{"formula": "monoclinic SnCu2CdTe3Se", "sg": "Cm, monoclinic", "xc": "SevenNet-0 (machine-learned potential)", "arithmetic mean of the Voigt and Reuss shear moduli [GPa]": 11.07, "polycrystalline Young's modulus (Hill) [GPa]": 30.69, "νH": 0.386, "polycrystalline longitudinal elastic wave velocity vl [km/s]": 3.220, "polycrystalline transverse sound velocity [km/s]": 1.389, "ΘD (elastic) [K]": 151.0}